Task: estimate the PBEsol result for a (100)-oriented surface of Al₆AsSb₅ in C2, no. 5 (film thickness 19.3 Å).
Answer: VBM depth below vacuum 4.92 eV